DFT results

When the reaction RuO(chd)* → Ru(chd)* + O* on Ru(10-15) (chd: 1,3-cyclohexadiene) is calculated with optB88-vdW//rev-vdW-DF2 (remark: the same calculation in rev-vdW-DF2 missed its lab check), the activation barrier from the adsorbed reactant is 0.56 eV.